Simulation summary

Compound; Case; Theory; Remark; Result
Ge(111), with one H on each top Ge atom; etch step (*Ge)SiBr3 + HF(g) → *GeH + SiBr3F(g) (HF breaking the last Si-Ge back bond), 1.25 nm² cell; HSE06-D3(BJ)//r2SCAN+rVV10; r2SCAN+rVV10 missed its lab check on barriers; "ΔE‡ relative to the adsorbed reactants 2.07 eV; E(TS) − E(separated reactants) 1.87 eV; reverse barrier from the adsorbed products 2.54 eV"
4H-SiC(11-20) with H on all other sites; reaction H(g) + CH3* → CH4(g) (abstraction by a radical) at a surface Si atom, with an H-terminated C neighbour, 1.07 nm² supercell; r2SCAN+rVV10; this method missed its lab check on barriers; "forward reaction barrier from the adsorbed state 0.78 eV; apparent activation energy (TS relative to the separated reactants) 0.75 eV; reverse barrier from the adsorbed products 1.94 eV; max(Ej − Ei) over all states i and later states j of the reaction path, including the desorbed state 0.78 eV"
otherwise H-covered Si(110); reaction I* + H* → HI(g) (recombinative desorption) at two bonded surface atoms (Si-I and Ge-H), 1.25 nm² cell; RPBE//r2SCAN+rVV10; "r2SCAN+rVV10 missed its lab check on barriers; the saddle may be that of another motion"; "barrier height ΔE‡ 1.91 eV; reverse barrier from the adsorbed products 0.02 eV; overall barrier Eb (biggest climb from any state to a downstream state, up to and including desorption) 1.91 eV"
β-Si3N4(0001) with mixed NH2 (6.0 per nm²) and NH (6.0 per nm²) termination; reaction N-H* + FeCp2 → N-Fe(C5H5)* + CpH (first ligand exchange), A = 1.50 nm² per surface cell; rev-vdW-DF2//r2SCAN+rVV10; "r2SCAN+rVV10 missed its lab check on barriers; a spin crossing wasn't calculated; its electronic state is in doubt"; "forward reaction barrier from the adsorbed state 3.21 eV; apparent activation energy (TS relative to the separated reactants) 2.75 eV; reverse barrier from the adsorbed products 1.38 eV; max(Ej − Ei) over all states i and later states j of the reaction path, including the desorbed state 3.21 eV"
(101) surface of α-cristobalite SiO2 with 4.9 Q³ silanols per nm²; "reaction Ga-O-H* + Zr(NMe2)4 → Ga-O-Zr(NMe2)3* + HNMe2 (next cycle's ligand exchange; following O-H* + GaMe3 → O-GaMe2* + CH4 and then O-GaMe2* + H2O → O-GaMe(OH)* + CH4 and then O-GaMe(OH)* + H2O → O-Ga(OH)2* + CH4; the grafted Ga is bonded to one O and one OH of the surface), in-plane supercell area of 1.63 nm²"; rev-vdW-DF2//r2SCAN+rVV10; "r2SCAN+rVV10 missed its lab check on barriers; a lower path may exist; other bonds change too; the starting surface has a lower form"; "barrier height ΔE‡ referenced to the adsorbed reactant state 0.57 eV; ΔE‡ relative to separated reactants -1.65 eV; reverse barrier from the adsorbed products 1.29 eV; overall barrier Eb (biggest climb from any state to a downstream state, up to and including desorption) 1.71 eV"
Si(100)-(2×1), with one H on each dimer atom; etch step (*Si)2(*SiH)Si• + SF6(g) → (*Si)2(*SiH)SiF + SF5(g) (the dangling bond taking F from SF6), 1.18 nm² cell; HSE06-D3(BJ)//r2SCAN+rVV10 with a ωB97M-V cluster correction; "r2SCAN+rVV10 missed its lab check on barriers; semilocal DFT tends to lower or remove radicals' barriers"; "ΔE‡ relative to the adsorbed reactants 0.73 eV; E(TS) − E(separated reactants) 0.51 eV; reverse barrier from the adsorbed products 2.21 eV; max(E_later − E_earlier) over all pairs of states on the reaction pathway, desorption included 0.73 eV"
bare zinc-blende ZnS(110); etch step CH2F2(g) → CH2F (on 1 S) + F (on 1 Zn) (CH2F2 breaking its C-F bond), surface area of 1.22 nm² per cell; RPBE//r2SCAN+rVV10; not checked against measurements; "intrinsic barrier from the adsorbed state 1.47 eV; energy of the transition state relative to the isolated reactants 1.56 eV; reverse activation energy 0.97 eV; effective barrier, defined as the largest rise from any state to a later state 1.56 eV"
a-GeS2; reaction S-S + NH3 → S-NH2 + H-S of one molecule with one S-S bond, mean of representative bonds, n = 3; rev-vdW-DF2 on r2SCAN+rVV10 geometries; "barely checked against measurements; a learned potential made the glass; probably about 0.2 eV too low, to judge by coupled cluster on molecules; many such bonds gave no path; at some sites it includes the molecule's move from another atom, where it may react more easily"; Ea (from the molecule's lowest state next to the bond) 2.06 eV
clean (001)-oriented slab of monoclinic ZrO2; etch step CHF3(g) → CF2 (near the surface, with no covalent bond to it) + F (on 2 Zr) + H (on 1 O) (CHF3 breaking its C-F bond), surface area of 1.07 nm² per cell; rev-vdW-DF2//r2SCAN+rVV10; "not checked against measurements; other bonds change too; the surface is metastable, as it has a lower form"; "intrinsic barrier from the adsorbed state 0.71 eV; energy of the transition state relative to the isolated reactants 0.25 eV; reverse activation energy 0.44 eV; effective barrier, defined as the largest rise from any state to a later state 0.71 eV"
α-AlF3(01-12) plus one AlF3 unit; "ligand transfer F* + TiCl4 → Cl* + TiFCl3, which hands Cl to the added Al atom (originally bonded to 5 F; already with 1 Cl in place of as many F), surface area of 1.92 nm² per cell"; r2SCAN+rVV10; "this method missed its lab check on barriers; a higher saddle may lie on the way; a lower path may exist; the barrier may be largely the molecule's release from another site"; "intrinsic barrier from the adsorbed state 1.88 eV; energy of the transition state relative to the isolated reactants 0.22 eV; reverse barrier from the adsorbed products 1.74 eV; largest cumulative energy rise from any state to a later one on the reaction and desorption pathway 2.01 eV"
bare (1-102) surface of α-Al2O3; "etch step *OH + *OH → *O + H2O(g) (H2O forming from OH and a neighbouring OH; once the site has reacted with 2 HCl), simulation cell of 1.22 nm²"; r2SCAN+rVV10; "not checked against measurements; the initial surface may have a lower form"; "forward barrier height ΔE‡ 1.55 eV; reverse barrier from the adsorbed products 0.08 eV"
amorphous La2Si2O7; reaction Si-O + NH3 → Si-NH2 + H-O of one molecule with one Si-O bond, at one 1.63 Å bond picked for a low transition state, with the attacked Si bonded to 4 O, and the leaving O to 1 Si and 2 La at angles of 100° and 130° to the bond; r2SCAN+rVV10; "barely checked against measurements; a learned potential made the glass; other bonds change too; probably about 0.2 eV too low, to judge by coupled cluster on molecules; the search is unsure in glasses with a metal; the highest of 3 saddles; includes the molecule's move from another atom, where it may react more easily"; Ea (from the molecule's lowest state next to the bond) 0.93 eV
hydrogenated amorphous silicon carbonitride (SiCN:H) with 21% H (modelled as Si46N32C26H28); reaction Si-N + H2 → Si-H + H-N of one molecule with one Si-N bond, at the bond with the lowest transition state found; r2SCAN on r2SCAN+rVV10 geometries; "barely checked against measurements; the glass is a bond-switching model; this glass's gap and easiest reactions may be those of defects; probably about 0.2 eV too low, to judge by coupled cluster on molecules"; Ea (from the molecule's lowest state next to the bond) 0.74 eV
CuCl (110) surface; ligand transfer Cl* + BBr3 → Br* + BClBr2, which hands Br to a top Cu atom (originally bonded to 3 Cl), surface area of 1.60 nm² per cell; ωB97M-V//r2SCAN+rVV10; "r2SCAN+rVV10 missed its lab check on barriers; the whole slab distorted, so it may not be the real surface"; "intrinsic barrier from the adsorbed state 0.78 eV; energy of the transition state relative to the isolated reactants 0.16 eV; reverse barrier from an intermediate 0.04 eV"
clean GaAs(110); "reaction Zn(CH3)2(g) → ZnCH3* + CH3* (dissociative adsorption; ZnCH3 goes to the As atom and CH3 to the Ga atom) at two top atoms that face each other across a trough (bare Ga and bare As), 1.35 nm² cell"; r2SCAN+rVV10; this method missed its lab check on barriers; "forward reaction barrier from the adsorbed state 0.04 eV; apparent activation energy (TS relative to the separated reactants) -0.68 eV; reverse activation energy 0.25 eV; energetic span of the reaction path (largest rise from any state to a later one) 0.04 eV"
non-crystalline SiC hydrogenated to 42 at.% H (cell formula Si40C44H60); reaction Si-CH3 + H2S → Si-SH + CH4 of one molecule with one Si-CH3 bond, bond with the minimum transition-state energy among those sampled; PBE0-D3(BJ) on r2SCAN+rVV10 geometries; "barely checked against measurements; the glass is a bond-switching model; probably about 0.2 eV too low, to judge by coupled cluster on molecules"; Ea (from the molecule's lowest state next to the bond) 1.98 eV
a-LaAlO3; reaction Al-O + H2O → Al-OH + H-O of one molecule with one Al-O bond, at one 1.76 Å bond picked for a low transition state and for a low product, with the attacked Al bonded to 4 O, and the leaving O to 2 Al and 1 La at angles of 95° and 121° to the bond; r2SCAN+rVV10; "barely checked against measurements; a learned potential made the glass; other bonds change too; probably about 0.2 eV too low, to judge by coupled cluster on molecules; the search is unsure in glasses with a metal; includes the molecule's move from another atom, where it may react more easily; next to no barrier is left with zero-point energy; the attacked bond doesn't fully break"; Ea (from the molecule's lowest state next to the bond) 0.05 eV
hydroxyl-covered β-phase Ga2O3(010), terminal OH 5.8 nm⁻², bridging OH 5.8 nm⁻²; etch step *Ga + *OH + HF(g) + H2O(g) → *Ga-F + H2O(g) + H2O(g) (HF turning OH into H2O, with H2O as the proton's relay), simulation cell of 1.37 nm²; RPBE//r2SCAN+rVV10; "not checked against measurements; a barrierless path may exist; a higher saddle may lie on the way; the saddle covers only a later part of the step"; "activation energy relative to the start of the reaction path 0.01 eV; E(TS) − E(separated reactants) -0.76 eV"
otherwise uncovered (11-20) surface of InN; reaction CH3* + H* → CH4(g) (recombinative desorption) at two bonded surface atoms (In-CH3 and N-H), A = 1.40 nm² per surface cell; r2SCAN+rVV10; "this method missed its lab check on barriers; a higher saddle may lie on the way; the saddle covers only a later part of the step; the surface rearranged as it relaxed"; E_act 1.64 eV
clean AlAs(110) slab; "reaction H2Se(g) → SeH* + H* (dissociative adsorption; SeH goes to the Al atom and H to the As atom) at two bonded surface atoms (bare Al and bare As), in-plane supercell area of 1.36 nm²"; RPBE//r2SCAN+rVV10; r2SCAN+rVV10 missed its lab check on barriers; "barrier height ΔE‡ referenced to the adsorbed reactant state 0.67 eV; ΔE‡ relative to separated reactants 0.20 eV; reverse activation energy 0.98 eV"
InF3 (01-12) surface; "ligand transfer F* + AlCl(CH3)2 → CH3* + AlFCl(CH3), which hands CH3 to a top In atom (originally bonded to 6 F; already with 2 CH3 in place of as many F), surface area of 1.17 nm² per cell"; r2SCAN+rVV10; "this method missed its lab check on barriers; a higher saddle may lie on the way; a lower path may exist; other bonds change too; the barrier may be largely the molecule's release from another site"; "intrinsic barrier from the adsorbed state 2.14 eV; energy of the transition state relative to the isolated reactants -0.50 eV; reverse barrier from the adsorbed products 2.30 eV; largest cumulative energy rise from any state to a later one on the reaction and desorption pathway 3.06 eV"